Calculated properties

* InSb2Se, sheet: r²SCAN (remark: doubtful) E_vac − E_F 5.5 eV
* TiSi (Cmmm), (100) facet, t_film = 5.4 Å: rVV10 E_vac − E_F 4.1 eV
* SrZn2Sn2 (P2_1/m), (100) facet, t_film = 4.7 Å: rev-vdW-DF2 E_vac − E_F 3.9 eV
* GaO, (110) film, slab thickness of about 9 Å: DFT-LDA E_vac − E_F 5.4 eV
* YHfN2 (R-3m), (11-20) surface, 4.9 Å film: r²SCAN+SOC E_vac − E_F 2.8 eV
* Ti3Cu4Si2 (P-62m), (10-10) surface, 10.5 Å film: AM05 E_vac − E_F 3.3 eV
* Sc3AuIn2 (P4/mmm), (110) surface, 9.4 Å film: GGA-PBEsol E_vac − E_F 3.8 eV
* Ag3Cu4 (R-3m), (11-20) facet, t_film = 6.8 Å: WC (remark: doubtful: the k-mesh, or the interpolation on it, may be too coarse) E_vac − E_F 4.2 eV
* IrBi2 (C2/m), (001) facet, t_film = 11.7 Å: HSE E_vac − E_F 4.0 eV
* HfCu2In (Fm-3m), (110) facet, t_film = 6.7 Å: r²SCAN E_vac − E_F 4.6 eV
* Ta4NbMo5 (P4/mmm), (110) surface, 4.5 Å film: r²SCAN E_vac − E_F 4.6 eV
* CsRu2As2 (I4/mmm), (101) facet, t_film = 11.6 Å: r²SCAN+D3(BJ)-ATM E_vac − E_F 3.9 eV
* PdCu5 (Cmmm), (100) facet, t_film = 3.7 Å: GGA-PBEsol E_vac − E_F 4.9 eV
* MgTiZn2, (110) film, slab thickness of about 9 Å: HISS E_vac − E_F 4.3 eV
* ordered Hf0.75Ti0.25Te2 (R-3m), sheet, number of layers: 1: HSE06+D3(BJ) E_vac − E_F 4.8 eV
* LaSn (Cmcm), (001) facet, t_film = 6.6 Å: GGA-PBEsol E_vac − E_F 3.1 eV
* MgMnAu2 (Fm-3m), (110) facet, t_film = 9.0 Å: r²SCAN+rVV10 E_vac − E_F 4.3 eV
* AgInSn (R3m), (11-20) facet, t_film = 8.4 Å: r²SCAN+SOC E_vac − E_F 4.1 eV
* LiBaBi (P6_3/mmc), (11-20) facet, t_film = 7.5 Å: vdW-DF-cx E_vac − E_F 2.9 eV
* RhPt, (10-11) film, roughly 9 Å in thickness, a {533} face of the cubic parent, outermost platinum substituted with cobalt: HSE (remark: doubtful) E_vac − E_F 4.6 eV
* La2Rh, (11-20) film, thickness of about 8 Å, with substitution of the outermost La by Y: r²SCAN E_vac − E_F 3.2 eV
* NiCu3 (Pmmn), (001) surface, 8.6 Å film: HSE12s E_vac − E_F 4.6 eV
* Mg2La8In (C2/m), (001) facet, t_film = 15.2 Å: r²SCAN+SOC E_vac − E_F 3.0 eV
* Ta3Mo5 (I4mm), (100) facet, t_film = 9.0 Å: r²SCAN E_vac − E_F 4.6 eV